Simulation summary

Crystal  Case  Method  Remark  Result
the reaction Ru(acac)2* + H* → Ru(acac)* + Hacac* on Al/Ru-terminated RuAl(110)  Hacac: acetylacetone (enol), acac: acetylacetonate  rev-vdW-DF2  this method puts whole depositions too far uphill  reaction energy for separately adsorbed reactants and products 0.48 eV
the reaction SiH2Br2* → SiH2Br* + Br* on Si-terminated Mo5Si3(110)  -  optB88-vdW//rev-vdW-DF2  not checked against measurements  reaction energy for separately adsorbed reactants and products -1.17 eV
amorphous SiO2 with 4.1 OH per nm²  reaction (O)2Zr(NMe2)2* + H2O → (O)2Zr(NMe2)(OH)* + HNMe2 (co-reactant's ligand exchange; following O-H* + Zr(NMe2)4 → O-Zr(NMe2)3* + HNMe2 and then O-H* + O-Zr(NMe2)3* → (O)2Zr(NMe2)2* + HNMe2; the grafted Zr is bonded to two O and one OH of the surface), 1.45 nm² cell  rev-vdW-DF2//r²SCAN+rVV10  not checked against measurements; one patch of a glass that a learned potential made  ΔE_rxn (separated reactants → separated products) -0.49 eV; ΔE_rxn (separated reactants → separated products, best site found) -0.59 eV; relative energy of the adsorbed product state before desorption (separated reactants = 0) -1.57 eV; energy of desorption of the volatile reaction product 1.07 eV
surface reaction CHCCHCCHC_ads → CHCCHCCH_ads + C_ads over Rh(100)  -  rev-vdW-DF2  not checked against measurements  reaction energy for separately adsorbed reactants and products -0.25 eV
the reaction Al(dmap)(CH3)* → Al(CH3)* + dmap* on Al/Cu-terminated θ-CuAl2(101)  dmap: 1-dimethylamino-2-propoxide  optB88-vdW//rev-vdW-DF2  this method puts whole depositions too far uphill  reaction energy for separately adsorbed reactants and products 0.55 eV
CH3CH2CH2CH_ads → CH3CH2CH2C_ads + H_ads on aluminum-terminated Ni2Al3(10-11)  -  optB88-vdW//rev-vdW-DF2  not checked against measurements  reaction energy for separately adsorbed reactants and products -0.43 eV
the reaction W(C6H6)* → W* + C6H6* on W(110)  -  optB88-vdW//rev-vdW-DF2  this method puts whole depositions too far uphill; an adsorbate's ring lies on the surface, and has nearly left its metal  reaction energy for separately adsorbed reactants and products -0.10 eV
cyclo[C(CH2CH3)CH2CH2CH2CH]_ads → cyclo[C(CH2CH3)CH2CH2CHCH]_ads + H_ads at the iridium (100) surface  -  RPBE//rev-vdW-DF2  not checked against measurements  reaction energy for separately adsorbed reactants and products -0.28 eV
elementary step CH3F* + * → CH3* + F* on Co(0001)  -  r²SCAN+rVV10//rev-vdW-DF2  not checked against measurements  reaction energy for separately adsorbed reactants and products -1.65 eV
CH3O* → CH3* + O* on Si-terminated HfSi(210) (b < c < a)  -  r²SCAN+rVV10//rev-vdW-DF2  not checked against measurements  reaction energy for separately adsorbed reactants and products -1.04 eV
H-covered Si0.5Ge0.5(100) surface (2×1, 1 H on each dimer atom)  etch step (*Ge)2(*SiH)Ge• + FNO(g) → (*Ge)2(*SiH)GeF + NO(g) (the dangling bond taking F from FNO), 1.22 nm² supercell  HSE06-D3(BJ)//r²SCAN+rVV10 with a ωB97M-V cluster correction  not checked against measurements; one random arrangement of the alloy  relative energy of the adsorbed product state (separated reactants = 0) -2.37 eV
decomposition of NiCl2* to NiCl* + Cl* over silicon-terminated NiSi2(111) with preadsorbed nickel (15.6 atoms/nm²)  1.15 nm² surface supercell  r²SCAN+rVV10//rev-vdW-DF2  this method puts whole depositions too far uphill  reaction energy for separately adsorbed reactants and products 0.41 eV
reaction AlCpI2* → AlI2* + (Cp)* on Al/Cu-terminated η2-CuAl(001) (axes b < c < a)  -  rev-vdW-DF2  this method puts whole depositions too far uphill; an adsorbate's ring lies on the surface, and has nearly left its metal  reaction energy for separately adsorbed reactants and products 0.18 eV
the reaction SiH4* → SiH3* + H* on Si-terminated tetragonal MoSi2(112) precovered with 6.5 I per nm²  1.24 nm² cell  rev-vdW-DF2  not checked against measurements; the surface itself rearranges; the layer rearranges into a lower form than its reference; the layer has a lower arrangement that the search missed  reaction energy for separately adsorbed reactants and products 0.29 eV
the reaction Al(C2H5)3Br* → Al(C2H5)2Br* + C2H5* on Al-terminated D023-ZrAl3(110)  -  optB88-vdW//rev-vdW-DF2  this method puts whole depositions too far uphill  reaction energy for separately adsorbed reactants and products -0.57 eV
a-MgAl2O4  reaction Al-O + HF → Al-F + H-O of one molecule with one Al-O bond, single representative site, bond length 1.77 Å, nearest neighbors 4 O for the attacked Al and 1 Al and 3 Mg for the leaving O, whose other bonds lie at 104°, 115° and 128° to the breaking bond  PBE0-D3(BJ) on r²SCAN+rVV10 geometries  the same calculation in r2SCAN+rVV10 missed its lab check on reaction energies; a learned potential made the glass; other bonds change too; the search is unsure in glasses with a metal; the molecule falls apart with no barrier; the attacked bond doesn't fully break  energy of reaction from the separated gas molecule and glass, negative when energetically favored -0.31 eV